First-principles data

Formula & Symmetry & Case & Theory & Remark & Formation energy relative to that of off-center Cl on Hf's site [eV] \\
\hline
AlHf & Cmcm & Cl at a vacancy of Al near Al on Hf's site & r2SCAN & not checked against measurements & -0.54 \\